First-principles data

RuNa$_{2}$F$_{6}$ (space group #162), Mg at the Na position, sublattice concentration 1/6 | DFT (PBEsol) | ΔE$_{sub}$ -1.7 eV